Calculated properties

DFT (PBE) predicts that IrAl5Cu [P-6m2] (+4.5% biaxial strain in the (0001) plane, other dimensions held) (remark: doubtful) has an energy relative to the unstrained cell of 36.19 meV/atom.
EDIP (force field) predicts that 14H-SiC [P3m1, trigonal] ((10-10) in-plane biaxial strain of -1.5%) has an energy relative to the unstrained cell of 7.290 meV/atom and a mean in-plane stress, positive in tension of -7.630 GPa.